Relaxed structures from a DFT study of these cases:
- (cyclopentadienyl)tris(dimethylamido)hafnium adsorbed on bare NiAl(110)
- the reaction HfCp(NMe2)3 → Hf(C5H5)(NMe2)2* + NMe2* (HfCp(NMe2)3 = (cyclopentadienyl)tris(dimethylamido)hafnium) on bare NiAl(110)
- the reaction HfCp(NMe2)3 → C11H22HfN3* + H* (by C-H scission; HfCp(NMe2)3 = (cyclopentadienyl)tris(dimethylamido)hafnium) on bare NiAl(110)
- the reaction HfCp(NMe2)3 → Hf(NMe2)3* + C5H5* (HfCp(NMe2)3 = (cyclopentadienyl)tris(dimethylamido)hafnium) on bare NiAl(110)

They can include metastable forms and reference structures, such as a clean host or a free molecule. Learned potentials proposed many of the starting structures, and made any amorphous part.

A slab (Al32C11H23HfN3Ni32), relaxed in r2SCAN+rVV10 with the first 32 atoms held:
102
Lattice="11.4299 0 0 -5.7149 8.0822 0 0 0 27.5" pbc="T T F"
Al 1.429 0 6
Al 4.286 0 6
Al 7.144 0 6
Al 10.001 0 6
Ni 0 2.021 6
Ni 2.858 2.021 6
Ni 5.715 2.021 6
Ni 8.572 2.021 6
Al -1.429 4.041 6
Al 1.429 4.041 6
Al 4.286 4.041 6
Al 7.144 4.041 6
Ni -2.858 6.062 6
Ni 0 6.062 6
Ni 2.858 6.062 6
Ni 5.715 6.062 6
Ni 0 0 8.021
Ni 2.858 0 8.021
Ni 5.715 0 8.021
Ni 8.572 0 8.021
Al -1.429 2.021 8.021
Al 1.429 2.021 8.021
Al 4.286 2.021 8.021
Al 7.144 2.021 8.021
Ni -2.858 4.041 8.021
Ni 0 4.041 8.021
Ni 2.858 4.041 8.021
Ni 5.715 4.041 8.021
Al -4.286 6.062 8.021
Al -1.429 6.062 8.021
Al 1.429 6.062 8.021
Al 4.286 6.062 8.021
Al 1.419 0.005 10.042
Al 4.285 0.005 10.038
Al 7.152 0.006 10.039
Ni -0.024 2.021 10.025
Ni 2.839 2.021 10.014
Ni 5.719 2.02 9.999
Ni 8.612 2.02 10.035
Al -1.425 4.045 10.035
Al 1.418 4.037 10.041
Al 4.284 4.037 10.038
Al 7.152 4.036 10.035
Ni -2.856 6.066 10.001
Ni 0.001 6.065 10.006
Ni 2.855 6.058 9.999
Ni 5.717 6.06 10.003
Al 4.29 8.079 10.033
Ni 2.849 0.001 11.942
Ni 5.718 0 11.942
Ni 8.615 0.025 11.942
Ni -2.823 4.016 11.937
Ni 2.848 4.042 11.94
Ni 5.721 4.041 11.937
Ni 11.392 0.016 11.954
Ni -0.034 4.027 11.953
Al 1.411 2.023 12.126
Al 4.288 2.018 12.104
Al 7.14 2.02 12.076
Al -4.282 6.054 12.088
Al -1.428 6.067 12.115
Al 1.43 6.072 12.091
Al 4.283 6.056 12.102
Al -1.402 2.019 12.687
H 5.727 7.225 14.531
H 8.138 3.412 14.624
H 1.159 4.839 14.647
H 7.862 1.15 14.743
H 3.286 3.659 14.668
H 9.206 0.016 14.824
H 2.45 0.179 14.76
N 9.791 2.066 14.759
H -1.731 4.196 14.77
C -2.315 3.344 15.118
C 8.859 0.989 15.173
C -5.243 7.541 15.458
C 1.767 0.006 15.582
H 3.458 2.162 15.591
C 3.03 3.163 15.616
C 1.036 4.457 15.669
N 1.597 3.119 15.797
H -0.038 4.471 15.895
Hf 0.118 1.822 16.183
H 8.963 3.418 16.201
H 8.73 0.969 16.265
H 3.509 3.733 16.425
H 1.518 5.157 16.366
C 5.603 7.499 16.75
C 1.979 0.316 16.947
H 4.617 7.126 16.984
H 2.861 0.776 17.366
C -4.892 8.025 17.671
N -0.677 2.577 17.912
H 9.452 0.939 18.215
H 0.618 4.221 18.152
H 0.67 0.067 18.732
C 9.76 1.87 18.694
C -0.209 3.728 18.658
H 8.855 2.478 18.839
H -1.011 4.467 18.805
H 10.143 1.615 19.695
H 0.142 3.431 19.658

A slab (Al32C11H23HfN3Ni32), relaxed in r2SCAN+rVV10 with the first 32 atoms held:
102
Lattice="11.4299 0 0 -5.7149 8.0822 0 0 0 27.5" pbc="T T F"
Al 1.429 0 6
Al 4.286 0 6
Al 7.144 0 6
Al 10.001 0 6
Ni 0 2.021 6
Ni 2.858 2.021 6
Ni 5.715 2.021 6
Ni 8.572 2.021 6
Al -1.429 4.041 6
Al 1.429 4.041 6
Al 4.286 4.041 6
Al 7.144 4.041 6
Ni -2.858 6.062 6
Ni 0 6.062 6
Ni 2.858 6.062 6
Ni 5.715 6.062 6
Ni 0 0 8.021
Ni 2.858 0 8.021
Ni 5.715 0 8.021
Ni 8.572 0 8.021
Al -1.429 2.021 8.021
Al 1.429 2.021 8.021
Al 4.286 2.021 8.021
Al 7.144 2.021 8.021
Ni -2.858 4.041 8.021
Ni 0 4.041 8.021
Ni 2.858 4.041 8.021
Ni 5.715 4.041 8.021
Al -4.286 6.062 8.021
Al -1.429 6.062 8.021
Al 1.429 6.062 8.021
Al 4.286 6.062 8.021
Al 1.433 0.003 10.021
Al 9.997 0.003 10.022
Ni 0 2.021 9.971
Al -1.431 4.036 10.02
Al 1.431 4.036 10.02
Al 4.294 4.04 10.034
Al 7.136 4.04 10.034
Ni -2.858 6.06 9.992
Ni 0 6.069 10.013
Ni 2.858 6.06 9.992
Ni 5.715 6.06 9.995
Al 4.308 0.004 10.056
Al 7.122 0.004 10.055
Ni 2.914 2.014 10.051
Ni 5.715 2.024 10.066
Ni 8.516 2.014 10.051
Ni 2.863 4.032 11.917
Ni 5.715 4.011 11.942
Ni 8.567 4.033 11.917
Ni 0 4.059 11.931
Ni -2.854 8.078 11.918
Ni 2.853 8.078 11.919
Ni 5.715 8.078 11.919
Ni 5.715 0.017 12.042
Al -1.401 2.026 12.036
Al 1.401 2.027 12.036
Al -1.441 6.062 12.077
Al 1.441 6.062 12.077
Al 4.297 6.057 12.094
Al 7.133 6.057 12.094
Al 4.272 2.008 12.476
Al 7.158 2.009 12.478
H 2.66 0.365 14.427
H 8.783 0.377 14.429
H 2.966 3.907 14.405
H 8.451 3.916 14.405
H 1.818 1.889 14.654
H 9.612 1.908 14.657
N 3.932 2.048 14.66
N 7.497 2.051 14.66
H -1.209 5.47 14.771
H 1.214 5.482 14.76
H 4.648 4.035 14.883
H 6.768 4.034 14.882
C 2.696 1.311 14.973
C 8.738 1.323 14.975
C 3.737 3.457 15.046
C 7.682 3.462 15.046
N -0.003 7.112 15.281
Hf 5.715 1.061 15.402
H -2.101 6.869 15.369
H 2.098 6.887 15.356
C -1.179 6.3 15.494
C 1.181 6.31 15.486
H 2.587 1.122 16.048
H 8.848 1.134 16.05
H 3.422 3.555 16.089
H 7.997 3.562 16.089
H -1.18 5.85 16.503
H 1.192 5.858 16.493
H 5.713 3.715 17.294
C 5.713 2.649 17.458
C 4.576 1.824 17.595
C 6.85 1.823 17.594
H 3.551 2.152 17.572
H 7.876 2.152 17.572
C 5.007 0.498 17.8
C 6.42 0.498 17.8
H -1.345 7.718 17.924
H 1.341 7.717 17.925

A slab (Al32C11H23HfN3Ni32), relaxed in r2SCAN+rVV10 with the first 32 atoms held:
102
Lattice="11.4299 0 0 -5.7149 8.0822 0 0 0 27.5" pbc="T T F"
Al 1.429 0 6
Al 4.286 0 6
Al 7.144 0 6
Al 10.001 0 6
Ni 0 2.021 6
Ni 2.858 2.021 6
Ni 5.715 2.021 6
Ni 8.572 2.021 6
Al -1.429 4.041 6
Al 1.429 4.041 6
Al 4.286 4.041 6
Al 7.144 4.041 6
Ni -2.858 6.062 6
Ni 0 6.062 6
Ni 2.858 6.062 6
Ni 5.715 6.062 6
Ni 0 0 8.021
Ni 2.858 0 8.021
Ni 5.715 0 8.021
Ni 8.572 0 8.021
Al -1.429 2.021 8.021
Al 1.429 2.021 8.021
Al 4.286 2.021 8.021
Al 7.144 2.021 8.021
Ni -2.858 4.041 8.021
Ni 0 4.041 8.021
Ni 2.858 4.041 8.021
Ni 5.715 4.041 8.021
Al -4.286 6.062 8.021
Al -1.429 6.062 8.021
Al 1.429 6.062 8.021
Al 4.286 6.062 8.021
Al 1.427 0.001 10.036
Al 4.289 0.003 10.038
Al 7.145 0.001 10.042
Al 9.999 0.001 10.041
Ni -0.001 2.021 10.01
Ni 2.856 2.021 10.005
Ni 5.726 2.021 10.019
Ni 8.564 2.021 10.019
Al -1.431 4.039 10.043
Al 1.428 4.04 10.04
Al 4.287 4.04 10.037
Al 7.146 4.04 10.044
Ni -2.857 6.064 10.003
Ni -0.001 6.061 10.007
Ni 2.858 6.061 10.009
Ni 5.714 6.062 10.006
Ni 5.723 0.002 11.947
Ni 2.859 4.04 11.945
Ni 5.714 4.036 11.947
Ni -5.715 8.081 11.945
Ni -2.86 8.08 11.938
Ni 0 4.038 11.953
Ni 8.571 4.038 11.957
Ni 2.851 8.078 11.953
Al 1.433 2.016 12.13
Al 4.279 2.02 12.108
Al 10.002 2.017 12.114
Al -4.284 6.06 12.11
Al -1.433 6.063 12.111
Al 1.43 6.053 12.115
Al 4.289 6.06 12.121
Al 7.15 2.033 12.206
H 2.468 8.039 14.44
H 5.821 0.228 14.473
H -0.332 3.629 14.653
H -1.092 5.888 14.674
H 4.953 4.021 14.834
H 6.625 6.095 15.034
H 5.077 1.634 15.244
C 5.884 0.907 15.343
C 8.214 0.527 15.386
N 7.18 1.549 15.417
H 9.214 0.957 15.462
C -1.665 5.717 15.605
H -2.547 6.354 15.567
C -0.779 3.54 15.659
C 5.448 4.345 15.74
N -1.998 4.324 15.761
C 6.337 5.437 15.842
H -0.958 2.481 15.858
H 5.688 0.287 16.234
H 2.38 7.885 16.207
Hf 7.71 3.351 16.337
H -0.023 3.887 16.38
H -1.01 6.067 16.421
C 5.339 3.752 17.022
C 6.783 5.52 17.184
H 4.744 2.888 17.275
H -3.946 6.24 17.58
C 6.16 4.482 17.916
N 8.506 2.497 18.014
H 7.093 0.941 18.058
H -1.478 3.975 18.375
C 7.82 1.43 18.711
C -1.991 3.165 18.897
H 6.3 4.271 18.966
H 8.525 0.662 19.06
H -1.23 2.465 19.273
H 7.279 1.798 19.599
H -2.494 3.594 19.78

A slab (Al32C11H23HfN3Ni32), relaxed in r2SCAN+rVV10 with the first 32 atoms held:
102
Lattice="11.4299 0 0 -5.7149 8.0822 0 0 0 27.5" pbc="T T F"
Al 1.429 0 6
Al 4.286 0 6
Al 7.144 0 6
Al 10.001 0 6
Ni 0 2.021 6
Ni 2.858 2.021 6
Ni 5.715 2.021 6
Ni 8.572 2.021 6
Al -1.429 4.041 6
Al 1.429 4.041 6
Al 4.286 4.041 6
Al 7.144 4.041 6
Ni -2.858 6.062 6
Ni 0 6.062 6
Ni 2.858 6.062 6
Ni 5.715 6.062 6
Ni 0 0 8.021
Ni 2.858 0 8.021
Ni 5.715 0 8.021
Ni 8.572 0 8.021
Al -1.429 2.021 8.021
Al 1.429 2.021 8.021
Al 4.286 2.021 8.021
Al 7.144 2.021 8.021
Ni -2.858 4.041 8.021
Ni 0 4.041 8.021
Ni 2.858 4.041 8.021
Ni 5.715 4.041 8.021
Al -4.286 6.062 8.021
Al -1.429 6.062 8.021
Al 1.429 6.062 8.021
Al 4.286 6.062 8.021
Al 1.435 0.006 10.037
Al 7.137 0.007 10.036
Al 10.002 0.006 10.038
Ni 0.004 2.023 10.006
Ni 2.891 2.022 10.032
Ni 5.682 2.022 10.029
Ni 8.569 2.023 10.004
Al -1.429 4.039 10.04
Al 1.439 4.037 10.042
Al 4.286 4.044 10.04
Al 7.135 4.037 10.041
Ni -2.858 6.057 10.002
Ni -0.001 6.057 9.999
Ni 2.859 6.063 10.005
Ni 5.715 6.063 10.006
Al -1.429 8.078 10.028
Ni 0.003 0.002 11.944
Ni 2.894 0.025 11.935
Ni 5.677 0.026 11.936
Ni 8.569 0.002 11.94
Ni -2.862 4.047 11.944
Ni 0.004 4.048 11.946
Ni 2.892 4.029 11.962
Ni 5.682 4.026 11.957
Al -1.43 2.023 12.13
Al 1.429 2.028 12.083
Al 7.142 2.025 12.08
Al -4.282 6.071 12.088
Al -1.428 6.064 12.118
Al 1.425 6.071 12.078
Al 4.283 6.064 12.114
Al 4.278 2.055 12.672
H -2.491 8.047 14.526
H 5.538 0.126 14.578
H 6.86 4.084 14.573
H 0.968 4.275 14.602
H 2.173 1.341 14.82
N 4.257 1.819 14.752
H 1.822 6.564 14.818
H 6.383 1.644 14.888
H 5.404 6.294 14.932
C 3.134 0.903 15.091
C 5.484 1.075 15.13
C 6.432 4.411 15.512
C 1.375 4.125 15.611
H 1.539 3.046 15.733
C 5.67 5.584 15.703
N 2.607 4.878 15.81
C 2.341 6.296 15.751
H 3.26 6.878 15.785
Hf 4.135 3.618 16.144
H 3.13 0.673 16.162
H 5.487 0.834 16.201
H 0.607 4.415 16.342
H 1.69 6.607 16.582
C 6.541 3.755 16.765
H 7.074 2.834 16.951
C 5.299 5.649 17.068
H 4.691 6.412 17.529
C 5.847 4.524 17.727
N 3.472 2.659 17.824
H 5.285 1.612 18.109
H 1.651 3.686 18.082
C 4.31 1.751 18.58
C 2.255 2.922 18.566
H 3.846 0.758 18.673
H 1.642 2.013 18.667
H 5.729 4.282 18.772
H 4.486 2.123 19.602
H 2.483 3.27 19.585

A slab (Al32C11H23HfN3Ni32), relaxed in r2SCAN+rVV10 with the first 32 atoms held:
102
Lattice="11.4299 0 0 -5.7149 8.0822 0 0 0 27.5" pbc="T T F"
Al 1.429 0 6
Al 4.286 0 6
Al 7.144 0 6
Al 10.001 0 6
Ni 0 2.021 6
Ni 2.858 2.021 6
Ni 5.715 2.021 6
Ni 8.572 2.021 6
Al -1.429 4.041 6
Al 1.429 4.041 6
Al 4.286 4.041 6
Al 7.144 4.041 6
Ni -2.858 6.062 6
Ni 0 6.062 6
Ni 2.858 6.062 6
Ni 5.715 6.062 6
Ni 0 0 8.021
Ni 2.858 0 8.021
Ni 5.715 0 8.021
Ni 8.572 0 8.021
Al -1.429 2.021 8.021
Al 1.429 2.021 8.021
Al 4.286 2.021 8.021
Al 7.144 2.021 8.021
Ni -2.858 4.041 8.021
Ni 0 4.041 8.021
Ni 2.858 4.041 8.021
Ni 5.715 4.041 8.021
Al -4.286 6.062 8.021
Al -1.429 6.062 8.021
Al 1.429 6.062 8.021
Al 4.286 6.062 8.021
Al 10.002 0.023 10.011
Ni 0.021 2.043 9.976
Ni 2.897 2.025 9.989
Ni 5.671 2.028 9.994
Ni 8.554 2.044 9.974
Al -1.428 4.044 10.016
Ni -2.891 6.032 10.002
Ni 0.033 6.032 10
Ni 2.912 6.076 10.003
Ni 5.66 6.075 10.005
Al -1.43 8.049 10.022
Al -4.281 8.076 10.003
Al 1.423 8.077 10.002
Al 1.511 4.045 10.119
Al 7.061 4.045 10.119
Al 4.284 4.07 10.342
Ni 8.578 0 11.885
Ni 11.427 0.001 11.887
Ni -2.823 4.037 11.922
Ni -0.033 4.036 11.924
Ni -2.877 8.051 11.92
Ni 0.017 8.052 11.916
Al 1.416 1.997 12.008
Al 7.16 1.996 12
Al 4.28 1.933 12.076
Al 10.002 2.015 12.072
Al 1.463 6.036 12.052
Al 7.111 6.038 12.056
Al -1.428 6.065 12.109
Al 4.291 6.121 12.483
Ni 5.673 3.948 12.597
Ni 2.903 3.953 12.62
H 8.761 0.196 14.296
H 0.349 3.793 14.339
H 8.212 3.816 14.349
H 11.155 0.266 14.41
H 1.536 1.626 14.53
H 7.077 1.627 14.498
N 6.132 3.526 14.628
H 5.343 1.548 14.725
N 2.43 3.553 14.653
N 4.279 6.608 14.651
H 3.26 1.597 14.836
H 2.168 6.853 14.83
H 6.377 6.927 14.841
H 1.16 5.243 14.908
H 7.355 5.242 14.908
C 6.234 2.112 15.007
C 1.141 4.159 15.009
C 7.401 4.158 15.009
C 3.094 7.409 14.97
C 5.43 7.435 15.022
C 2.345 2.146 15.061
Hf 4.291 4.513 15.123
H 0.854 3.903 16.037
H 7.678 3.912 16.041
H 3.139 7.781 16.001
H 6.404 2.001 16.085
H 2.129 2.07 16.136
H 5.37 7.727 16.078
H 4.079 2.22 17.385
C 4.201 3.292 17.391
C 5.428 3.985 17.427
C 3.167 4.257 17.442
C 5.164 5.363 17.442
H 6.403 3.532 17.454
H 2.111 4.052 17.485
C 3.756 5.532 17.462
H 5.906 6.145 17.475
H 3.226 6.468 17.519

A slab (Al32C11H23HfN3Ni32), relaxed in r2SCAN+rVV10 with the first 32 atoms held:
102
Lattice="11.4299 0 0 -5.7149 8.0822 0 0 0 27.5" pbc="T T F"
Al 1.429 0 6
Al 4.286 0 6
Al 7.144 0 6
Al 10.001 0 6
Ni 0 2.021 6
Ni 2.858 2.021 6
Ni 5.715 2.021 6
Ni 8.572 2.021 6
Al -1.429 4.041 6
Al 1.429 4.041 6
Al 4.286 4.041 6
Al 7.144 4.041 6
Ni -2.858 6.062 6
Ni 0 6.062 6
Ni 2.858 6.062 6
Ni 5.715 6.062 6
Ni 0 0 8.021
Ni 2.858 0 8.021
Ni 5.715 0 8.021
Ni 8.572 0 8.021
Al -1.429 2.021 8.021
Al 1.429 2.021 8.021
Al 4.286 2.021 8.021
Al 7.144 2.021 8.021
Ni -2.858 4.041 8.021
Ni 0 4.041 8.021
Ni 2.858 4.041 8.021
Ni 5.715 4.041 8.021
Al -4.286 6.062 8.021
Al -1.429 6.062 8.021
Al 1.429 6.062 8.021
Al 4.286 6.062 8.021
Al 1.396 0 10.045
Ni 2.86 2.006 9.978
Ni 5.731 2 9.986
Al 4.289 4.026 10.013
Al 7.121 4.04 9.969
Ni 0.031 6.042 10.023
Ni -2.887 6.067 9.998
Ni 2.896 6.054 10.04
Ni 5.663 6.079 10.046
Al -1.415 8.076 10.019
Al 1.459 8.075 10.049
Ni -0.051 2.009 10.092
Ni 8.617 2.025 10.076
Al -1.419 4.048 10.053
Al 1.408 4.03 10.052
Al 4.292 8.078 10.063
Ni 2.872 0 11.916
Ni 5.739 0.002 11.944
Ni 2.895 4.021 11.899
Ni 5.734 4.021 11.882
Ni 8.437 4.089 11.86
Ni 8.638 0 12
Al 1.485 1.997 12.008
Al -1.429 6.126 12.014
Al 4.3 2.005 12.083
Al 7.134 2.007 12.075
Ni -0.045 4.115 12.054
Al 1.454 6.066 12.088
Al 7.099 6.099 12.054
Ni 5.661 8.079 12.132
Al -1.375 2.033 12.351
Al 4.291 5.984 12.454
N -0.794 3.295 13.769
H -2.733 4.173 13.908
H 8.306 0.304 14.273
H 1.088 2.492 14.369
H 4.52 3.647 14.505
C -1.813 4.049 14.502
H 6.099 4.425 14.557
N 4.429 5.752 14.606
H -3.157 6.238 14.585
H 2.656 0.799 14.749
C 0.272 3.109 14.75
H -1.438 5.042 14.783
Hf 5.453 7.663 14.771
C 5.082 4.477 14.946
H 2.431 6.455 14.868
H 0.699 4.08 15.026
H 2.642 4.712 14.961
H 8.096 1.798 15.173
C 3.094 5.673 15.226
C 8.385 0.742 15.273
C -3.667 6.828 15.326
C 2.098 0.157 15.415
H -2.087 3.522 15.426
H -0.134 2.64 15.651
N 9.722 0.602 15.833
H 7.633 0.256 15.913
H 5.09 4.338 16.034
H 3.167 5.739 16.319
C -4.464 6.349 16.386
C 1.316 0.542 16.524
H 6.76 5.317 16.607
H 1.168 1.554 16.864
C -4.931 7.456 17.118
C 9.661 1.154 17.177
H 9.194 2.149 17.165
H -0.792 1.259 17.638
H 9.038 0.527 17.831
H 5.852 7.409 17.98

A slab (Al32C11H23HfN3Ni32), relaxed in r2SCAN+rVV10 with the first 32 atoms held:
102
Lattice="11.4299 0 0 -5.7149 8.0822 0 0 0 27.5" pbc="T T F"
Al 1.429 0 6
Al 4.286 0 6
Al 7.144 0 6
Al 10.001 0 6
Ni 0 2.021 6
Ni 2.858 2.021 6
Ni 5.715 2.021 6
Ni 8.572 2.021 6
Al -1.429 4.041 6
Al 1.429 4.041 6
Al 4.286 4.041 6
Al 7.144 4.041 6
Ni -2.858 6.062 6
Ni 0 6.062 6
Ni 2.858 6.062 6
Ni 5.715 6.062 6
Ni 0 0 8.021
Ni 2.858 0 8.021
Ni 5.715 0 8.021
Ni 8.572 0 8.021
Al -1.429 2.021 8.021
Al 1.429 2.021 8.021
Al 4.286 2.021 8.021
Al 7.144 2.021 8.021
Ni -2.858 4.041 8.021
Ni 0 4.041 8.021
Ni 2.858 4.041 8.021
Ni 5.715 4.041 8.021
Al -4.286 6.062 8.021
Al -1.429 6.062 8.021
Al 1.429 6.062 8.021
Al 4.286 6.062 8.021
Al 4.286 0.008 10.027
Ni 2.846 2.012 9.988
Ni 5.73 2.013 9.998
Al 1.413 4.044 10.041
Al 4.287 4.022 10.014
Ni 2.904 6.065 10.033
Ni 5.675 6.052 10.025
Al -4.315 8.076 10.022
Al 1.452 8.079 10.01
Al 4.285 8.075 10.024
Ni -0.022 2.038 10.052
Ni 8.589 2.029 10.052
Al 7.168 4.041 10.058
Al -1.432 4.057 10.069
Ni -2.861 6.054 10.053
Ni 0.005 6.056 10.051
Ni 2.819 0.003 11.909
Ni 5.758 0.007 11.905
Ni 2.877 3.996 11.894
Ni 5.686 4.003 11.911
Al 1.482 6.068 12.025
Al 7.093 6.069 12.04
Ni 2.894 8.078 12.03
Ni 5.65 8.052 11.98
Al 1.448 1.982 12.065
Al 4.281 1.987 12.11
Al 7.127 2.002 12.076
Al 9.995 1.968 12.082
Ni -2.838 4.047 12.102
Ni 0.008 4.038 12.067
Al -1.426 6.178 12.105
Al 4.286 5.96 12.394
C -1.515 3.569 13.949
C -0.289 4.335 14.12
C -2.637 4.452 14.18
H -1.535 2.528 14.283
H 0.624 3.876 14.47
H 7.824 4.107 14.511
C -2.083 5.735 14.527
C -0.693 5.665 14.494
Hf 3.368 7.894 14.539
H 0.715 0.267 14.647
H 3.256 3.976 14.574
N 4.133 5.913 14.603
H 6.046 1.292 14.74
H -0.015 6.48 14.714
H 2.116 5.303 14.827
H 6.214 6.197 14.834
H -2.654 6.621 14.772
H 5.672 4.514 14.943
C 3.122 4.95 15.065
C 5.418 5.55 15.205
H 0.83 1.86 15.384
C 0.42 0.847 15.524
N 7.435 0.045 15.693
C 6.218 0.825 15.711
N 10.407 0.877 15.678
H 5.339 0.206 15.943
H 3.19 4.815 16.152
H 5.374 5.637 16.298
H 0.903 0.421 16.417
H 6.267 1.614 16.477
H -1.006 2.754 16.646
C 10.046 1.731 16.798
H 8.963 1.789 16.911
H 2.911 6.957 16.995
C 1.921 7.434 16.956
H 1.171 6.645 17.115
H -0.95 1.361 17.737
H 7.587 0.044 17.808

A slab (Al32C11H23HfN3Ni32), relaxed in r2SCAN+rVV10 with the first 32 atoms held:
102
Lattice="11.4299 0 0 -5.7149 8.0822 0 0 0 27.5" pbc="T T F"
Al 1.429 0 6
Al 4.286 0 6
Al 7.144 0 6
Al 10.001 0 6
Ni 0 2.021 6
Ni 2.858 2.021 6
Ni 5.715 2.021 6
Ni 8.572 2.021 6
Al -1.429 4.041 6
Al 1.429 4.041 6
Al 4.286 4.041 6
Al 7.144 4.041 6
Ni -2.858 6.062 6
Ni 0 6.062 6
Ni 2.858 6.062 6
Ni 5.715 6.062 6
Ni 0 0 8.021
Ni 2.858 0 8.021
Ni 5.715 0 8.021
Ni 8.572 0 8.021
Al -1.429 2.021 8.021
Al 1.429 2.021 8.021
Al 4.286 2.021 8.021
Al 7.144 2.021 8.021
Ni -2.858 4.041 8.021
Ni 0 4.041 8.021
Ni 2.858 4.041 8.021
Ni 5.715 4.041 8.021
Al -4.286 6.062 8.021
Al -1.429 6.062 8.021
Al 1.429 6.062 8.021
Al 4.286 6.062 8.021
Al 1.39 0.001 10.048
Al 4.286 0.007 10.041
Al 7.134 0.006 10.013
Ni 2.83 2.009 10.02
Ni 5.716 2.02 9.994
Ni 8.614 2.013 10.039
Al -1.414 4.043 10.02
Al 1.427 4.039 10.02
Al 4.276 4.029 10.023
Al 7.152 4.026 9.996
Ni -2.846 6.085 9.979
Ni 0.011 6.063 10.001
Ni 2.869 6.073 10.039
Ni 5.701 6.058 10.04
Ni -0.036 1.994 10.116
Al 4.315 8.076 10.087
Ni 5.721 0.004 11.946
Ni 8.517 0.038 11.898
Ni -2.835 4.025 11.886
Ni 5.722 4.021 11.895
Ni 0.004 4.053 11.927
Ni 2.86 4.055 11.943
Al 7.199 5.973 11.991
Ni -2.892 8.07 11.96
Al 4.291 2.025 12.106
Al 7.125 2.029 12.077
Al 1.439 2.081 12.099
Al -1.427 6.068 12.09
Al 1.419 6.07 12.111
Al 4.309 6.023 12.153
Ni 5.68 8.063 12.235
Al -1.45 2.08 12.542
H 1.51 0.335 12.887
C 5.175 7.096 13.934
H 3.01 7.377 14.446
H -0.137 3.896 14.521
H -4.171 6.528 14.523
N -1.531 2.284 14.606
H 7.878 2.933 14.663
H -1.814 4.386 14.684
C 6.219 6.619 14.804
C 3.998 7.086 14.778
H 3.549 0.425 14.898
H 8.081 1.2 14.939
H 2.664 2.867 14.963
C -1.081 3.638 15.007
C 8.519 2.178 15.138
Hf -0.231 0.768 15.637
C 2.97 0.332 15.83
N 1.757 1.123 15.785
C 2.097 2.54 15.847
H 1.205 3.168 15.911
H -2.962 7.36 15.99
H -0.978 3.699 16.1
C 5.716 6.36 16.089
C 4.331 6.642 16.074
H 8.513 2.369 16.216
H 3.613 0.671 16.655
H 2.706 2.756 16.737
H 6.287 6.03 16.946
H 3.654 6.533 16.907
H 8.664 0.563 17.468
N -0.772 1.264 17.557
C 9.39 0.945 18.185
H 1.117 1.985 18.152
C 0.135 1.776 18.569
H 8.947 1.834 18.659
H 9.514 0.188 18.977
H -0.256 2.702 19.019
H 0.265 1.054 19.39
